When orthorhombic FrBaAs [Pnma] is calculated with r2SCAN+rVV10, the main component Vzz of the EFG tensor at Fr is 10.9 ×10²¹ V/m², the Fr quadrupolar asymmetry parameter ηQ is 0.81, the main component Vzz of the EFG tensor at Ba is 7.16 ×10²¹ V/m², the Ba quadrupolar asymmetry parameter ηQ is 0.31, the absolute value of eQV_zz/h at the barium nucleus is 40.8 MHz and the highest NQR transition frequency for Ba is 20.7 MHz. When tetragonal Zr2TiN3 [I4/mmm] is calculated with r2SCAN, the intensity reflection coefficient at 450 nm is 53 %, the intensity reflection coefficient at 550 nm is 79 %, the intensity reflection coefficient at 633 nm is 88 % and the intensity reflection coefficient at 650 nm is 89 %. When C12H11N3 [P21] is calculated with r2SCAN, the r2SCAN-calculated gap in the absence of spin-orbit effects is 2.52 eV. When C10H7FN2O2 [P21] is calculated with r2SCAN+rVV10, the average QTAIM atomic volume of C is 9.0 Å³, the average QTAIM atomic volume of H is 5.1 Å³, the average QTAIM atomic volume of O is 19.1 Å³, the average QTAIM atomic volume of N is 13.9 Å³ and the average QTAIM atomic volume of F is 16.9 Å³. When CsBa2At5 [Immm] is calculated with r2SCAN+rVV10, the NN Ba–At separation is 3.43 angstrom and the NN Cs–At separation is 4.23 angstrom. When tetragonal ScHf2ZnN [P4/mmm] is calculated with r2SCAN, the shear modulus is 98.5 GPa, the modulus of elasticity in tension is 242 GPa, the Poisson's coefficient ν is 0.23, the crystallographic density Dx is 9.62 g/cm³, the modulus of hydrostatic compression is 146 GPa and the universal anisotropic index is 0.15. We ran r2SCAN on cubic HfCoIrIn [F-43m] and found that its normalized volume derivative of the magnetic moment, (V/M)(dM/dV) is 0.95 and its modulus of hydrostatic compression is 182 GPa. We ran r2SCAN on monoclinic Cr5Se8 [C2/m] and found that its incompressibility is 42 GPa.